At the DFT (r2SCAN) level, ε1-Cu<sub>3</sub>Ge (space group Pmmn) shows a color coordinate difference a* − b* of 5.2.
According to DFT (r2SCAN), Ta3Sb (space group Pm-3n) has a color coordinate difference a* − b* of 5.1.
According to DFT (r2SCAN), CrGa<sub>2</sub> (space group C2/c) (wavelength: 633, thickness: 10) has a color coordinate difference a* − b* of 0.5.
At the DFT (r2SCAN) level, Sc<sub>6</sub>SbSe<sub>5</sub> (space group C2/m) shows a color coordinate difference a* − b* of 20.